RuAl (space group Pm-3m), randomly placed interstitial H atoms, 2.8 per 100 lattice sites by PBEsol => rms displacement u_rms of atoms from their lattice sites 0.03 angstrom, largest principal strain against the perfect crystal at equal volume (in any cell, uncertain by up to 2 points) 0.1 %, average CN (interstitial–Al) 2, average CN (interstitial–Ru) 2
a-Si3N4 with 4.3 NH2/nm² and 4.3 NH/nm², reaction N-H* + Ru(tmm)(CO)3 → N-Ru(CO)3(tmm·H)* (Ru(tmm)(CO)3 = tricarbonyl(trimethylenemethane)ruthenium) at a full inhibitor layer of butanal (bound by butanal → C4H8O*; 0.9 per nm²), supercell area 1.16 nm², p_gas = 10 Pa by transition-state theory on r²SCAN+rVV10 (remark: not checked against measurements; from a constrained structure, not a true saddle; its edge-sharing tetrahedra may be unusually reactive; one patch of a glass that a learned potential made; the product can fall back, so it assumes a further step that takes 1 s; the slab has a lower form; the true top may be higher; with estimated vibrations) => base-10 logarithm of the per-site net rate in s⁻¹ at 150 °C, assuming no competing reactions -9.9, base-10 logarithm of the per-site net rate in s⁻¹ at 250 °C, assuming no competing reactions -10.6, base-10 logarithm of the per-site net rate in s⁻¹ at 350 °C, assuming no competing reactions -11.1
amorphous SiO2 with 4.1 OH/nm², methoxo(methyl)bis(methylcyclopentadienyl)hafnium adsorbed on a full inhibitor layer of (dimethylamino)trimethylsilane (bound by SiMe3(NMe2) + H* → SiC3H9* + C2H7N; 2.8 per nm²), supercell area 1.45 nm², p_gas = 10 Pa by transition-state theory on rev-vdW-DF2//r²SCAN+rVV10 (remark: not checked against measurements; one patch of a glass that a learned potential made; the slab has a lower form; with estimated vibrations) => log10 of the equilibrium fractional coverage by the intact molecule at 250 °C, ignoring reactions -9.8
am-InGaZnO4, In atom (bonded to 6 O; 3.90 Å from the defect) at an O vacancy (charge 0; the missing O was bonded to 2 In and 1 Zn; nearest metals In at 1.7 Å, In at 2.0 Å, Zn at 2.6 Å, Ga at 3.4 Å and Ga at 3.7 Å) by HSE06 on r²SCAN geometries (remark: such values missed their lab check, which had only other elements; a learned potential made the glass) => ¹¹⁵In NMR quadrupolar coupling parameter C_Q 185 MHz
CH2CH(C)O adsorbed on Rh(211) by rev-vdW-DF2 => shortest C–Rh bond length between adsorbate and surface 1.95 angstrom, shortest O–Rh bond length between adsorbate and surface 1.94 angstrom, C–C bond length in the adsorbate 1.53 angstrom, longest carbon-hydrogen bond length in the adsorbate 1.11 angstrom, length of the C–O bond in the adsorbed state 1.42 angstrom
wurtzite Al0.75Sc0.25N alloyed with Gd at 16.7% of the cation sites, zero stress, one Al28Sc12Gd8N48 special quasirandom structure (SQS), single-domain by r²SCAN+rVV10 => clamped-ion e33 -0.55 C/m², e33 (internal-strain contribution) 2.89 C/m², C33 (clamped-ion) 341 GPa
tetragonal (P42/nmc) ZrO2 with Ca on 3.12% of the cation sites and compensating vacancies on 1.56% of the O sites, clamped to the polar phase's (001) plane at 0% biaxial strain, in its own lowest orientation, one quasi-random Zr31CaO63 cell by HSE06 on r²SCAN+rVV10 geometries (remark: not checked against measurements) => E_HOMO − E_HOMO(polar Pca2_1 film), anion-aligned -0.10 eV, conduction-band-minimum shift from the polar Pca21 film's value, anion-aligned 0.36 eV
substitutional As on the Rh site 0.8 Å below the Si-terminated (011) surface of MnP-type RhSi, off-site relaxation of As, indices for a cell with b < a < c by BEEF-vdW on rescaled rev-vdW-DF2 geometries (remark: the same calculation in rev-vdW-DF2 missed its lab check on pure metals; metastable, as the impurity lies lower away from the site; reference state: a whole plane shifted sideways, so it may depend on the slab's size) => E_seg (vs. equivalent site 3.3 Å deep, negative when this site is preferred) -1.25 eV
LaOs2Si2 (space group I4/mmm) by PBEsol + Boltzmann transport (remark: the same calculation in r2SCAN missed its lab check) => a-axis phonon-limited resistivity at 295 K 24.2 μΩ cm, c-axis phonon-limited resistivity at 295 K 10.5 μΩ cm, ρ_ph,avg at 295 K (average over directions) 16.8 μΩ cm
gaseous MoHCl3(PMe3)2 by PBE0-D3(BJ) => R(Mo-H), central atom-ligand 1.676 angstrom, shortest Mo-Cl bond in the coordination sphere of the central atom 2.364 angstrom, r_max(Mo–Cl), central atom to ligand 2.387 angstrom, shortest Mo-P bond in the coordination sphere of the central atom 2.433 angstrom, r_max(Mo–P), central atom to ligand 2.490 angstrom, partial charge on the central Mo from IAO population analysis 0.77 e
C on Se's site in free-standing monolayer GeSe (puckered) by HSE06 => thermodynamically stable charge state with the Fermi level at mid-gap 0.00 e, highest accessible stable charge state q 0.00 e, most negative thermodynamically stable charge -2 e
gas-phase dissociative electron attachment e⁻ + GeEt → Ge⁻ + C2H5 by PBE0-D3(BJ)//ωB97X-D3(BJ) (remark: not checked against measurements) => thermochemical threshold E_th(0 K) 1.09 eV